Relaxed structures from a DFT study of C on Si's site near the interface of SiO2 on the polar faces of 4H-SiC (model 3)

They can include metastable forms and reference structures, such as a clean host or a free molecule. Learned potentials proposed many of the starting structures, and made any amorphous part.

A periodic cell (C92H8O62Si118, charge -2), relaxed in r2SCAN:
280
Lattice="11.0972 0 0 -0.4268 11.089 0 -0.2774 0.1456 26.3739" pbc="T T T"
C 4.114 4.476 0.607
C 3.264 7.463 0.591
C 0.026 0.031 0.744
C 8.023 0.768 0.667
C 5.017 1.504 0.695
C 10.121 2.992 0.732
C 7.127 3.743 0.676
C 5.502 9.621 0.674
C 1.949 2.164 0.757
C 1.148 5.198 0.753
C 9.292 5.942 0.793
C 6.306 6.686 0.757
C 0.323 8.147 0.795
C 8.504 8.962 0.817
C 2.403 10.386 0.833
Si 3.706 2.73 1.248
Si 9.762 1.244 1.287
Si 6.725 2.005 1.318
Si 8.842 4.22 1.337
Si 5.844 4.96 1.318
Si 2.859 5.717 1.284
Si 5.006 7.916 1.311
Si 4.176 10.862 1.285
Si 0.715 3.477 1.354
Si -0.113 6.43 1.385
Si 8.024 7.18 1.35
Si 2.017 8.635 1.384
Si 10.222 9.423 1.415
Si 7.169 10.161 1.373
Si 1.616 0.522 1.624
C 9.719 1.254 3.199
C 6.716 1.993 3.192
C 3.713 2.739 3.166
C 0.733 3.479 3.24
C 8.842 4.209 3.219
C 5.853 4.952 3.196
C 2.883 5.706 3.189
C 8.011 7.191 3.227
C 5.002 7.91 3.199
C 7.16 10.136 3.229
C 4.155 10.859 3.186
C -0.105 6.429 3.26
C 2.03 8.638 3.261
C 10.17 9.403 3.281
C 1.604 0.52 3.407
Si 5.433 3.227 3.842
Si 2.448 3.977 3.846
Si 6.29 0.266 3.851
Si 3.337 1.023 3.892
Si 0.3 1.77 3.918
Si 8.421 2.483 3.859
Si 10.542 4.71 3.894
Si 7.568 5.447 3.856
Si 4.587 6.182 3.863
Si 1.603 6.915 3.891
Si 9.722 7.672 3.89
Si 6.717 8.407 3.855
Si 3.736 9.139 3.871
Si 8.87 10.63 3.881
Si 0.761 9.862 3.954
C 6.288 0.253 5.712
C 8.414 2.485 5.738
C 5.442 3.224 5.723
C 2.449 3.977 5.739
C 7.574 5.457 5.737
C 6.717 8.402 5.732
C 3.324 1.022 5.768
C 0.31 1.767 5.787
C 10.536 4.713 5.79
C 4.603 6.174 5.762
C 1.607 6.919 5.775
C 9.723 7.676 5.767
C 3.735 9.136 5.754
C 0.759 9.879 5.818
C 8.862 10.627 5.762
Si 1.606 0.537 6.41
Si 9.694 1.272 6.394
Si 6.708 1.981 6.418
Si 3.743 2.755 6.379
Si 0.735 3.497 6.404
Si 8.807 4.207 6.426
Si 5.899 4.928 6.418
Si 2.897 5.692 6.397
Si -0.109 6.44 6.421
Si 8.008 7.189 6.375
Si 5.021 7.904 6.398
Si 2.038 8.641 6.42
Si 10.137 9.398 6.42
Si 7.143 10.125 6.376
Si 4.17 10.863 6.387
C 6.668 1.856 8.199
C 3.723 2.754 8.248
C 8.039 7.239 8.225
C 1.596 0.546 8.296
C 9.699 1.266 8.257
C 0.714 3.511 8.284
C 8.725 4.265 8.308
C 6.007 4.934 8.307
C 2.92 5.693 8.279
C -0.101 6.463 8.299
C 5.031 7.91 8.274
C 2.03 8.649 8.303
C 10.154 9.417 8.304
C 7.165 10.103 8.253
C 4.127 10.849 8.258
Si 7.959 0.781 8.819
Si 5.026 1.51 8.825
Si 10.976 0.061 8.921
Si 2.026 2.284 8.91
Si 10.05 3.011 8.874
Si 4.239 4.45 8.886
Si 1.181 5.234 8.911
Si 9.214 5.962 8.906
Si 6.396 6.656 8.895
Si 3.331 7.423 8.916
Si 0.324 8.178 8.942
Si 8.447 8.915 8.902
Si 5.444 9.641 8.867
Si 2.448 10.382 8.906
C 7.349 4.514 9.08
C 7.199 3.913 10.515
C 8.009 0.781 10.699
C 4.985 1.549 10.718
C -0.113 0.08 10.836
C 2.042 2.301 10.822
C 10.136 3.011 10.757
C 4.163 4.5 10.784
C 1.182 5.253 10.817
C 9.339 6.027 10.785
C 6.322 6.768 10.765
C 3.305 7.444 10.835
C 8.46 8.926 10.829
C 5.442 9.674 10.76
C 2.455 10.417 10.806
C 0.344 8.228 10.868
Si 6.738 2.106 11.099
Si 8.882 4.298 11.292
Si 5.895 5.036 11.287
Si 1.607 0.572 11.425
Si 9.655 1.309 11.398
Si 3.771 2.788 11.435
Si 0.733 3.527 11.396
Si 8.03 7.184 11.437
Si 5.029 7.952 11.382
Si 7.158 10.169 11.356
Si 4.177 10.922 11.359
Si 2.884 5.71 11.459
Si -0.076 6.501 11.459
Si 2.055 8.712 11.48
Si 10.15 9.455 11.5
C 6.729 2.072 12.966
C 8.913 4.292 13.124
C 5.864 5.025 13.112
C 7.144 10.149 13.243
C 1.61 0.612 13.318
C 9.613 1.326 13.337
C 0.713 3.541 13.29
C 5.031 7.92 13.268
C 4.199 10.921 13.255
C 3.798 2.805 13.435
C 2.875 5.701 13.438
C -0.051 6.516 13.392
C 8.033 7.146 13.379
C 2.087 8.749 13.429
C 10.157 9.488 13.479
Si 6.339 0.406 13.69
Si 0.238 1.819 13.827
Si 8.279 2.683 13.804
Si 5.656 3.326 13.834
Si 4.642 6.174 13.85
Si 6.744 8.396 13.834
Si 3.369 1.052 13.898
Si 10.521 4.787 13.872
Si 7.54 5.295 13.875
Si 3.86 9.202 13.945
Si 2.398 3.938 14.026
Si 1.66 7.02 14.028
Si 9.723 7.712 14.018
Si 8.779 10.694 13.977
Si 0.808 10.018 14.055
C 7.159 3.728 15.076
O 6.469 0.658 15.318
O 0.098 1.88 15.449
O 3.43 0.867 15.532
O 10.228 4.851 15.518
O 4.866 5.984 15.474
H 9.722 7.683 15.505
O 6.703 8.31 15.47
O 4.207 9.186 15.593
O 8.452 10.719 15.623
O 2.057 3.66 15.676
O 1.78 7.21 15.681
O 1.015 10.262 15.715
H 7.161 3.692 16.16
Si 7.092 11.17 16.398
Si 1.023 2.663 16.505
Si 5.536 8.801 16.473
Si 2.405 0.187 16.575
Si 10.532 4.895 17.095
Si 4.73 6.095 17.063
Si 1.877 6.767 17.226
O 6.259 10.038 17.24
O 1.714 1.464 17.334
O 7.891 1.251 17.443
O 0.014 3.439 17.513
O 0.609 5.877 17.529
O 3.201 5.902 17.507
O 5.217 7.588 17.505
O 5.538 4.913 17.804
O 2.728 10.547 17.802
O 9.338 5.501 18.025
O 1.836 7.867 18.42
Si 7.601 1.684 18.944
O 7.047 3.201 19.03
Si 5.732 4.129 19.197
Si 9.639 6.273 19.442
O 10.515 7.657 19.438
Si 2.59 10.541 19.409
O 4.472 3.192 19.607
O 6.527 0.697 19.675
Si 0.922 8.227 19.717
O 8.996 1.598 19.769
O 1.167 9.841 19.838
O 3.84 9.623 19.911
O 8.186 6.674 20.015
O 3.078 0.947 20.053
O 5.976 5.23 20.355
O 10.431 5.178 20.358
O 5.898 7.886 20.513
Si 3.854 2.198 20.741
Si 6.78 6.561 20.794
Si 4.783 8.943 21.035
O 1.37 7.632 21.17
Si 6.28 0.616 21.288
Si 9.059 1.676 21.378
O 5.033 1.569 21.66
O 2.923 3.062 21.731
O 5.58 10.176 21.743
O 9.439 3.17 21.814
Si 10.363 4.489 21.817
O 10.117 0.631 21.995
O 7.605 1.244 21.971
O 3.824 8.131 22.04
O 2.801 5.702 22.087
Si 2.477 7.28 22.302
O 0.702 4.146 22.443
O 7.11 6.39 22.372
Si 2.305 4.257 22.624
O 9.635 5.546 22.775
O 8.737 9.616 23.253
Si 8.25 5.982 23.438
Si 9.491 11.041 23.447
O 2.017 7.594 23.857
O -0.137 11.016 24.112
O 2.713 4.175 24.2
O 8.667 7.262 24.309
O 9.01 0.82 24.448
Si 8.053 8.725 24.425
O 7.76 4.885 24.483
O 6.447 8.601 24.511
O 5.277 4.124 24.606
O 7.126 2.411 24.659
O 3.959 9.09 24.682
O 5.954 11.081 24.662
O 4.065 6.389 24.752
Si 3.915 4.807 25.124
Si 3.162 7.717 25.067
Si 7.581 0.975 25.199
Si 6.751 3.857 25.208
Si 5.381 9.653 25.203
Si 0.81 0.373 25.573
O 1.355 1.947 25.703
O 8.537 9.422 25.787
O 1.73 10.521 25.779
H 4.743 1.636 25.97
H 9.88 3.163 26.008
H 0.819 5.338 26.028
H 6.047 6.828 26.037
H 9.058 6.098 26.08
H 0.043 8.299 26.071

A periodic cell (C92H8O62Si118, charge -2), relaxed in r2SCAN:
280
Lattice="11.0972 0 0 -0.4268 11.089 0 -0.2774 0.1456 26.3739" pbc="T T T"
C 4.141 4.505 0.605
C 3.291 7.494 0.589
C 0.053 0.063 0.742
C 8.048 0.798 0.672
C 5.049 1.534 0.7
C 1.978 2.194 0.745
C 10.147 3.022 0.721
C 7.153 3.774 0.674
C 1.175 5.232 0.74
C 5.526 9.651 0.679
C 9.316 5.98 0.784
C 6.33 6.718 0.759
C 0.352 8.187 0.785
C 8.527 8.993 0.825
C 2.434 10.42 0.838
Si 3.735 2.759 1.246
Si 9.789 1.277 1.284
Si 6.755 2.038 1.323
Si 0.745 3.507 1.335
Si 8.87 4.255 1.326
Si 5.87 4.992 1.317
Si 2.885 5.748 1.277
Si 5.031 7.946 1.316
Si 4.208 10.894 1.295
Si -0.085 6.469 1.368
Si 8.047 7.213 1.354
Si 2.047 8.669 1.382
Si 10.248 9.456 1.414
Si 7.191 10.195 1.384
Si 1.643 0.555 1.621
C 9.747 1.288 3.197
C 6.75 2.035 3.201
C 3.745 2.768 3.163
C 0.771 3.505 3.215
C 8.879 4.249 3.206
C 5.883 4.987 3.195
C 2.912 5.739 3.179
C -0.073 6.474 3.24
C 8.036 7.227 3.23
C 5.03 7.944 3.206
C 7.18 10.178 3.248
C 4.194 10.896 3.203
C 2.063 8.676 3.26
C 10.196 9.437 3.281
C 1.633 0.551 3.404
Si 5.461 3.266 3.838
Si 2.479 4.009 3.834
Si 6.323 0.322 3.879
Si 3.364 1.053 3.894
Si 0.33 1.804 3.912
Si 8.461 2.529 3.858
Si 10.593 4.748 3.863
Si 7.603 5.48 3.859
Si 4.613 6.213 3.861
Si 1.635 6.951 3.88
Si 9.747 7.703 3.887
Si 6.744 8.443 3.865
Si 3.767 9.177 3.878
Si 8.898 10.665 3.884
Si 0.787 9.894 3.952
C 8.46 2.537 5.739
C 5.459 3.262 5.722
C 2.485 4.007 5.721
C 10.609 4.753 5.725
C 7.608 5.479 5.736
C 6.742 8.443 5.748
C 6.323 0.332 5.775
C 3.346 1.044 5.766
C 0.338 1.796 5.782
C 4.626 6.204 5.759
C 1.645 6.958 5.761
C 9.741 7.703 5.767
C 3.769 9.18 5.765
C 0.78 9.905 5.817
C 8.886 10.66 5.765
Si 1.626 0.561 6.412
Si 9.722 1.306 6.394
Si 6.754 2.08 6.417
Si 3.75 2.775 6.374
Si 0.778 3.529 6.39
Si 8.9 4.262 6.429
Si 5.921 4.958 6.414
Si 2.917 5.716 6.4
Si -0.067 6.468 6.394
Si 8.025 7.201 6.379
Si 5.041 7.929 6.391
Si 2.067 8.674 6.419
Si 10.157 9.422 6.417
Si 7.17 10.173 6.389
Si 4.193 10.909 6.413
C 3.698 2.749 8.224
C 9.027 4.309 8.21
C 8.032 7.216 8.25
C 1.608 0.547 8.299
C 9.727 1.3 8.257
C 6.694 2.167 8.302
C 0.797 3.508 8.269
C 5.917 4.851 8.302
C 2.906 5.705 8.278
C -0.051 6.512 8.274
C 5.041 7.899 8.271
C 2.06 8.683 8.302
C 10.152 9.431 8.301
C 7.156 10.19 8.268
C 4.173 10.903 8.282
Si 10.142 3.055 8.833
Si 9.325 5.958 8.838
Si 10.984 0.073 8.921
Si 7.995 0.879 8.862
Si 5.015 1.622 8.898
Si 2.041 2.281 8.902
Si 4.21 4.409 8.908
Si 1.195 5.241 8.895
Si 6.35 6.63 8.866
Si 3.322 7.417 8.915
Si 0.348 8.207 8.933
Si 8.441 8.931 8.912
Si 5.449 9.658 8.883
Si 2.475 10.409 8.914
C 6.406 3.541 9.073
C 7 3.71 10.513
C 7.984 0.781 10.736
C 10.136 2.988 10.722
C 9.304 5.995 10.733
C 6.308 6.699 10.748
C 10.968 0.065 10.837
C 4.951 1.51 10.775
C 2.024 2.283 10.823
C 4.096 4.484 10.795
C 1.153 5.242 10.805
C 3.288 7.428 10.833
C 8.442 8.91 10.83
C 5.432 9.645 10.774
C 2.437 10.398 10.814
C 0.325 8.211 10.86
Si 8.8 4.231 11.137
Si 6.67 2.018 11.264
Si 5.827 4.964 11.285
Si 1.591 0.558 11.428
Si 9.651 1.305 11.399
Si 0.709 3.513 11.385
Si -0.115 6.473 11.434
Si 8.014 7.152 11.408
Si 5.017 7.909 11.377
Si 7.143 10.146 11.373
Si 4.149 10.88 11.389
Si 3.737 2.773 11.464
Si 2.842 5.697 11.462
Si 2.035 8.691 11.48
Si 10.136 9.438 11.498
C 8.848 4.248 13.021
C 6.689 1.998 13.083
C 5.829 4.983 13.11
C 1.588 0.588 13.322
C 9.594 1.304 13.338
C 0.679 3.518 13.28
C 8.011 7.112 13.35
C 5.011 7.88 13.264
C 7.122 10.113 13.26
C 4.168 10.877 13.284
C 2.839 5.679 13.439
C -0.09 6.485 13.369
C 2.06 8.719 13.429
C 3.766 2.782 13.461
C 10.136 9.463 13.476
Si 6.303 0.336 13.76
Si 0.217 1.795 13.824
Si 8.264 2.664 13.809
Si 10.457 4.751 13.819
Si 7.519 5.264 13.83
Si 4.611 6.136 13.846
Si 6.725 8.351 13.831
Si 3.341 1.025 13.915
Si 5.628 3.302 13.883
Si 2.358 3.919 14.03
Si 1.622 6.992 14.019
Si 9.694 7.682 14
Si 3.834 9.156 13.958
Si 8.76 10.668 13.983
Si 0.786 9.992 14.058
C 7.169 3.74 15.08
O 6.42 0.555 15.387
O 0.077 1.848 15.445
O 3.399 0.85 15.549
O 10.15 4.812 15.473
O 4.831 5.937 15.47
H 9.685 7.648 15.487
O 6.69 8.252 15.466
O 4.201 9.134 15.604
O 8.441 10.684 15.631
O 2.016 3.646 15.679
O 1.755 7.203 15.668
O 0.99 10.241 15.719
H 7.198 3.741 16.165
Si 7.088 11.099 16.437
Si 0.985 2.645 16.505
Si 5.532 8.739 16.482
Si 2.369 0.172 16.587
Si 10.474 4.878 17.049
Si 4.686 6.043 17.058
Si 1.839 6.743 17.208
O 1.675 1.45 17.344
O 6.281 9.946 17.277
O 7.888 1.191 17.467
O -0.038 3.429 17.489
O 0.55 5.87 17.469
O 3.153 5.861 17.49
O 5.194 7.526 17.507
O 5.487 4.859 17.8
O 2.697 10.536 17.813
O 9.298 5.483 18.006
O 1.812 7.828 18.417
Si 7.591 1.661 18.956
O 7.028 3.175 19.017
Si 5.711 4.097 19.2
Si 9.622 6.243 19.426
O 10.502 7.626 19.436
Si 2.573 10.522 19.421
O 4.459 3.16 19.632
O 6.519 0.68 19.694
Si 0.908 8.196 19.718
O 8.985 1.602 19.785
O 1.155 9.809 19.844
O 3.834 9.612 19.912
O 8.175 6.65 20.009
O 3.057 0.924 20.078
O 10.42 5.144 20.335
O 5.966 5.21 20.346
O 5.887 7.868 20.503
Si 3.84 2.17 20.767
Si 6.769 6.542 20.785
Si 4.78 8.929 21.031
O 1.359 7.607 21.174
Si 6.276 0.598 21.306
Si 9.051 1.682 21.392
O 5.021 1.538 21.683
O 5.581 10.153 21.75
O 2.914 3.043 21.757
O 9.421 3.178 21.835
Si 10.358 4.489 21.811
O 10.127 0.651 22.002
O 7.601 1.232 21.986
O 3.819 8.12 22.036
O 2.801 5.693 22.094
Si 2.474 7.271 22.306
O 0.697 4.148 22.447
O 7.1 6.383 22.366
Si 2.302 4.251 22.636
O 9.639 5.572 22.747
O 8.755 9.64 23.26
Si 8.256 5.998 23.424
Si 9.512 11.062 23.455
O 2.028 7.604 23.862
O -0.112 11.035 24.113
O 2.723 4.188 24.211
O 8.673 7.282 24.29
Si 8.068 8.746 24.428
O 9.034 0.843 24.458
O 7.784 4.902 24.48
O 6.462 8.623 24.515
O 5.295 4.145 24.602
O 7.145 2.432 24.661
O 4.082 6.409 24.747
O 3.979 9.113 24.68
O 5.977 11.104 24.665
Si 3.933 4.828 25.121
Si 3.183 7.738 25.064
Si 7.602 0.999 25.204
Si 6.771 3.881 25.206
Si 5.4 9.678 25.205
Si 0.841 0.4 25.571
O 1.386 1.973 25.692
O 8.552 9.441 25.79
O 1.766 10.555 25.781
H 4.779 1.66 25.976
H 9.902 3.187 25.996
H 0.85 5.375 26.014
H 6.069 6.861 26.038
H 9.072 6.141 26.07
H 0.077 8.351 26.062

A periodic cell (C92H8O62Si118, charge -1, net moment 1 μB), relaxed in r2SCAN:
280
Lattice="11.0972 0 0 -0.4268 11.089 0 -0.2774 0.1456 26.3739" pbc="T T T"
C 4.116 4.48 0.607
C 3.266 7.468 0.591
C 0.028 0.037 0.747
C 8.024 0.773 0.669
C 5.02 1.509 0.697
C 10.122 2.997 0.733
C 7.129 3.748 0.677
C 5.502 9.626 0.676
C 1.95 2.169 0.758
C 1.149 5.204 0.755
C 9.293 5.948 0.795
C 6.307 6.691 0.76
C 0.324 8.152 0.796
C 8.505 8.966 0.817
C 2.404 10.392 0.835
Si 3.708 2.736 1.245
Si 9.763 1.249 1.283
Si 6.728 2.01 1.315
Si 8.842 4.225 1.331
Si 5.844 4.964 1.313
Si 2.861 5.722 1.279
Si 8.025 7.186 1.347
Si 5.007 7.921 1.308
Si 4.178 10.867 1.281
Si 0.717 3.482 1.35
Si -0.112 6.436 1.383
Si 2.02 8.64 1.379
Si 10.222 9.429 1.411
Si 7.169 10.166 1.37
Si 1.617 0.527 1.622
C 9.72 1.26 3.202
C 6.718 2 3.197
C 3.715 2.744 3.168
C 0.734 3.484 3.241
C 8.843 4.216 3.22
C 5.855 4.958 3.197
C 2.885 5.711 3.189
C 8.012 7.197 3.229
C 5.004 7.915 3.202
C 7.161 10.142 3.232
C 4.157 10.865 3.188
C -0.104 6.435 3.264
C 2.031 8.644 3.261
C 10.171 9.408 3.283
C 1.606 0.525 3.408
Si 6.291 0.272 3.848
Si 5.434 3.234 3.838
Si 2.449 3.982 3.841
Si 7.57 5.455 3.848
Si 3.338 1.029 3.888
Si 0.301 1.775 3.914
Si 8.424 2.49 3.855
Si 10.543 4.714 3.888
Si 4.589 6.186 3.856
Si 1.606 6.922 3.883
Si 9.721 7.679 3.886
Si 6.719 8.413 3.852
Si 3.737 9.146 3.864
Si 0.762 9.868 3.949
Si 8.871 10.636 3.877
C 6.29 0.26 5.715
C 8.417 2.494 5.746
C 5.443 3.233 5.73
C 2.449 3.982 5.74
C 7.576 5.464 5.735
C 6.72 8.407 5.737
C 3.325 1.028 5.769
C 0.311 1.772 5.787
C 10.536 4.718 5.794
C 4.606 6.178 5.765
C 1.611 6.925 5.772
C 9.721 7.682 5.772
C 3.735 9.144 5.752
C 0.759 9.885 5.818
C 8.863 10.633 5.763
Si 1.607 0.542 6.407
Si 9.697 1.276 6.391
Si 6.709 1.984 6.409
Si 3.741 2.759 6.376
Si 0.738 3.5 6.399
Si 8.806 4.218 6.415
Si 5.905 4.936 6.407
Si 2.897 5.695 6.39
Si -0.102 6.447 6.402
Si 8.008 7.19 6.374
Si 5.018 7.913 6.379
Si 2.038 8.648 6.414
Si 10.139 9.406 6.416
Si 7.145 10.132 6.372
Si 4.17 10.87 6.383
C 6.674 1.875 8.202
C 3.727 2.761 8.248
C 1.597 0.55 8.296
C 9.698 1.275 8.256
C 0.714 3.515 8.283
C 8.697 4.276 8.329
C 6.036 4.931 8.328
C 2.926 5.697 8.277
C -0.082 6.466 8.286
C 8.031 7.216 8.25
C 5.016 7.92 8.261
C 2.031 8.654 8.301
C 10.15 9.419 8.303
C 7.164 10.106 8.253
C 4.131 10.856 8.257
Si 7.964 0.782 8.825
Si 5.024 1.514 8.832
Si 10.977 0.066 8.925
Si 2.027 2.285 8.914
Si 10.06 3.009 8.885
Si 4.23 4.452 8.898
Si 1.193 5.229 8.915
Si 9.29 5.992 8.893
Si 6.34 6.72 8.879
Si 3.318 7.426 8.921
Si 0.329 8.191 8.945
Si 8.447 8.917 8.913
Si 5.444 9.654 8.871
Si 2.449 10.388 8.909
C 7.271 4.212 8.989
C 7.188 3.873 10.505
C 8.008 0.78 10.704
C 4.985 1.547 10.723
C -0.114 0.08 10.838
C 2.042 2.3 10.823
C 10.14 3.007 10.759
C 4.157 4.498 10.786
C 1.181 5.252 10.816
C 9.334 6.022 10.774
C 6.324 6.759 10.752
C 3.304 7.443 10.834
C 8.46 8.924 10.832
C 5.442 9.67 10.76
C 2.454 10.416 10.806
C 0.342 8.226 10.867
Si 6.732 2.083 11.135
Si 8.882 4.287 11.281
Si 5.889 5.025 11.275
Si 1.607 0.571 11.431
Si 9.656 1.305 11.408
Si 3.767 2.785 11.447
Si 0.736 3.526 11.404
Si 8.03 7.186 11.439
Si 5.027 7.948 11.386
Si 7.156 10.165 11.365
Si 4.174 10.917 11.367
Si 2.881 5.71 11.468
Si -0.077 6.499 11.463
Si 2.055 8.712 11.486
Si 10.15 9.455 11.508
C 6.727 2.062 12.983
C 8.905 4.288 13.109
C 5.868 5.017 13.097
C 7.143 10.144 13.246
C 1.609 0.61 13.319
C 9.612 1.324 13.34
C 0.711 3.539 13.29
C 5.032 7.912 13.264
C 4.198 10.915 13.258
C 3.797 2.802 13.438
C 2.874 5.698 13.437
C -0.055 6.511 13.389
C 8.032 7.141 13.372
C 2.086 8.746 13.426
C 10.157 9.485 13.48
Si 6.336 0.395 13.706
Si 0.238 1.816 13.833
Si 8.28 2.681 13.81
Si 5.655 3.325 13.84
Si 4.645 6.165 13.848
Si 6.743 8.39 13.837
Si 3.368 1.048 13.906
Si 10.514 4.782 13.872
Si 7.539 5.291 13.87
Si 3.86 9.195 13.948
Si 2.395 3.935 14.032
Si 1.659 7.019 14.031
Si 9.721 7.709 14.019
Si 8.778 10.69 13.986
Si 0.809 10.016 14.061
C 7.16 3.734 15.074
O 6.47 0.65 15.327
O 3.43 0.862 15.534
O 0.096 1.877 15.45
O 10.207 4.841 15.51
O 4.879 5.966 15.466
H 9.715 7.676 15.504
O 6.704 8.299 15.468
O 4.212 9.178 15.589
O 8.45 10.713 15.625
O 2.054 3.655 15.674
O 1.782 7.219 15.675
O 1.016 10.261 15.714
H 7.161 3.705 16.159
Si 7.094 11.163 16.412
Si 1.019 2.661 16.511
Si 5.538 8.79 16.477
Si 2.405 0.184 16.583
Si 10.519 4.894 17.091
Si 4.728 6.078 17.059
Si 1.875 6.765 17.221
O 6.261 10.025 17.242
O 1.713 1.463 17.335
O 7.893 1.245 17.447
O 0.007 3.44 17.509
O 0.599 5.88 17.498
O 3.195 5.888 17.482
O 5.212 7.573 17.498
O 5.533 4.899 17.799
O 2.73 10.543 17.804
O 9.331 5.501 18.022
O 1.839 7.855 18.421
Si 7.602 1.681 18.951
O 7.045 3.197 19.028
Si 5.73 4.122 19.2
Si 9.635 6.27 19.443
O 10.517 7.65 19.43
Si 2.591 10.537 19.415
O 4.469 3.187 19.61
O 6.53 0.692 19.678
Si 0.922 8.221 19.717
O 8.998 1.6 19.772
O 1.168 9.834 19.834
O 3.841 9.62 19.913
O 8.184 6.674 20.016
O 3.077 0.944 20.055
O 5.975 5.23 20.351
O 10.428 5.172 20.354
O 5.895 7.884 20.513
Si 3.853 2.193 20.745
Si 6.778 6.56 20.794
Si 4.784 8.941 21.038
O 1.369 7.627 21.17
Si 6.281 0.613 21.292
Si 9.06 1.679 21.381
O 5.034 1.564 21.662
O 2.923 3.058 21.738
O 5.58 10.173 21.749
O 9.435 3.173 21.82
Si 10.363 4.49 21.817
O 10.121 0.636 21.998
O 7.607 1.241 21.975
O 3.823 8.131 22.044
O 2.804 5.7 22.091
Si 2.477 7.277 22.301
O 0.701 4.147 22.444
O 7.108 6.389 22.374
Si 2.304 4.255 22.624
O 9.637 5.551 22.772
O 8.738 9.62 23.255
Si 8.252 5.986 23.435
Si 9.494 11.044 23.445
O 2.018 7.592 23.858
O -0.134 11.016 24.113
O 2.711 4.177 24.203
O 8.667 7.264 24.311
Si 8.056 8.727 24.425
O 9.017 0.82 24.456
O 7.765 4.892 24.489
O 6.449 8.604 24.518
O 5.278 4.124 24.61
O 7.132 2.415 24.663
O 3.958 9.096 24.686
O 5.955 11.087 24.666
O 4.071 6.393 24.757
Si 3.915 4.81 25.118
Si 3.164 7.719 25.061
Si 7.585 0.978 25.196
Si 6.755 3.863 25.203
Si 5.383 9.658 25.2
Si 0.812 0.378 25.57
O 1.356 1.952 25.707
O 8.54 9.423 25.79
O 1.732 10.527 25.783
H 4.747 1.642 25.972
H 9.881 3.168 26.008
H 0.819 5.345 26.03
H 6.048 6.834 26.039
H 9.058 6.106 26.081
H 0.044 8.303 26.072
